Computed values

DFT (PBEsol) predicts that CoGa3 (P42/mnm) (-1.5% uniaxial strain along [001]) (remark: doubtful: the average over energy may be far from the value at the Fermi level itself, and can even change the other way) has a density of states N(E) averaged over approximately EF ± 0.4 eV of 0.329 states/eV per atom.
SCAN predicts that MnB₂ (P6/mmm) (remark: not the ground state) has a total magnetic moment per atom of 0.71 μ_B/atom. Experimentally, it has a saturation moment per atom of 0.0633 μB (AlB2 type).